DFT results

* RbMgRu2O8 (P-3): HSE calculated spin-resolved band gap (one channel) 3.86 eV
* Cs₄CuAgAs₂ (C2/m, monoclinic): r²SCAN+rVV10 calculated bandgap 1.1 eV
* YPdP (P63/mmc): HSE calculated bandgap 0.0 eV
* Cd₅V₃O(PO₄)₆ (C2/c, monoclinic): r²SCAN+U mean atoms-in-molecules (AIM) charge on Cd 1.45 e, mean atoms-in-molecules (AIM) charge on V 2.09 e, mean atoms-in-molecules (AIM) charge on P 3.87 e, mean atoms-in-molecules (AIM) charge on O -1.47 e